Computed values

r2SCAN+rVV10 predicts that a free-standing (111) film of 5 cation layers cut from polar orthorhombic (Pca21) HfO2 (polar axis c, 1×2 cell, with 1 × (OH⁻ added on the positive face and H⁺ added on the negative face) per 90 Å² cell) (remark: not checked against measurements) has a spacing between cation layers 1 and 2 (counted from the polarization's positive face) of 2.953 Å, a spacing between cation layers 2 and 3 (counted from the polarization's positive face) of 2.944 Å, a spacing between cation layers 3 and 4 (counted from the polarization's positive face) of 2.947 Å and a spacing between cation layers 4 and 5 (counted from the polarization's positive face) of 2.933 Å.

r2SCAN+rVV10 predicts that a substrate-free TiO$_{2}$ film (tetragonal rutile, P42/mnm) with (100) orientation and 5 layers of cations (unpassivated) (remark: not checked against measurements) has a spacing between cation layers 1 and 2 (counted from the surface, mean of both faces) of 2.240 Å and a spacing between cation layers 2 and 3 (counted from the surface, mean of both faces) of 2.314 Å.

r2SCAN+rVV10 predicts that a freestanding ($\bar{1}$01)-oriented monoclinic ZrO$_{2}$ (P21/c) thin film with a thickness of 8 cation layers (double-sided HCl adsorption, 1 per side per 35 Å² cell) (remark: not checked against measurements) has a spacing between cation layers 1 and 2 (counted from the surface, mean of both faces) of 1.878 Å, a spacing between cation layers 2 and 3 (counted from the surface, mean of both faces) of 2.051 Å, a spacing between cation layers 3 and 4 (counted from the surface, mean of both faces) of 1.991 Å and a spacing between cation layers 4 and 5 (counted from the surface, mean of both faces) of 1.984 Å.

r2SCAN+rVV10 gives a free-standing wurtzite (P6_3mc) AlN(11$\bar{2}$0) slab with 10 cation layers (double-sided H$_{2}$O adsorption, 4 per side per 27 Å² cell) (remark: not checked against measurements) a spacing between cation layers 1 and 2 (counted from the surface, mean of both faces) of 1.586 Å, a spacing between cation layers 2 and 3 (counted from the surface, mean of both faces) of 1.533 Å, a spacing between cation layers 3 and 4 (counted from the surface, mean of both faces) of 1.561 Å, a spacing between cation layers 4 and 5 (counted from the surface, mean of both faces) of 1.546 Å and a spacing between cation layers 5 and 6 (counted from the surface, mean of both faces) of 1.555 Å.

r2SCAN+rVV10 gives a free-standing (100) film of 2 cation layers cut from antipolar orthorhombic (Pbca) Hf0.5Zr0.5O2 (indexed on a 10.0 × 5.2 × 5.1 Å cell, Hf and Zr in alternate planes, bare) (remark: not checked against measurements) a spacing between cation layers 1 and 2 (counted from the surface, mean of both faces) of 2.150 Å.

r2SCAN+rVV10 gives an isolated Al$_{2}$O$_{3}$(010) slab of 10 cation layers built from the θ phase (C2/m) (indices in the a, b, c = 11.8, 2.9, 5.6 Å setting, adsorbate-free) (remark: not checked against measurements) a spacing between cation layers 1 and 2 (counted from the surface, mean of both faces) of 1.454 Å, a spacing between cation layers 2 and 3 (counted from the surface, mean of both faces) of 1.452 Å, a spacing between cation layers 3 and 4 (counted from the surface, mean of both faces) of 1.460 Å, a spacing between cation layers 4 and 5 (counted from the surface, mean of both faces) of 1.450 Å and a spacing between cation layers 5 and 6 (counted from the surface, mean of both faces) of 1.455 Å.

r2SCAN+rVV10 predicts that a free-standing (11-20) film of 11 cation layers cut from wurtzite (P63mc) ZnO (bare) (remark: not checked against measurements) has a spacing between cation layers 1 and 2 (counted from the surface, mean of both faces) of 1.340 Å, a spacing between cation layers 2 and 3 (counted from the surface, mean of both faces) of 1.687 Å, a spacing between cation layers 3 and 4 (counted from the surface, mean of both faces) of 1.588 Å, a spacing between cation layers 4 and 5 (counted from the surface, mean of both faces) of 1.627 Å and a spacing between cation layers 5 and 6 (counted from the surface, mean of both faces) of 1.613 Å.